CaNb2O4 in Cmm2 | DFT (PBEsol) | magnetic moment per atom 0.00 μ_B/atom
Na2TaAs2 in Ibam | DFT (PBEsol) (remark: the magnetic order is undecided) | magnetic moment per atom 0.00 μ_B/atom